DFT results

K2S2O5 in No. 11, H atom occupying an O lattice site (site 1 of 3), site fraction 1/20 / PBEsol / substitution energy: 3.7 eV